Calculated properties

We ran MVS on L12 TiCo3 (remark: doubtful) and found that its magnetic moment per atom is 0.7 μ_B/atom. We ran MS-PBEl on rhombohedral Nb2Fe3Co (space group #166) and found that its magnetic moment per atom is 0.8 μ_B/atom. We ran LDA on BaVO3 (space group Pm-3m) (remark: doubtful) and found that its magnetic moment per atom is 0.0 μ_B/atom. We ran BLYP+U on monoclinic AmI2 (space group #14) and found that its magnetic moment per atom is 2.3 μ_B/atom.